Crystal, System, Theory, Remark, Ead (negative values indicate attraction to the surface) [eV]
"CH4 adsorbed on bare α-quartz SiO2(0001), closed by siloxane bridges", "coverage 0.70 per nm², intact", RPBE-D3//r2SCAN+rVV10, not checked against measurements, -0.15
ZrCl4 adsorbed on amorphous Al2O3 with 7.2 F per nm², "coverage 0.90 per nm², intact", RPBE-D3//r2SCAN+rVV10, "not checked against measurements; one small patch, and a learned potential made the glass; the surface is metastable, as it has a lower form; a bond of the surface opens", -0.95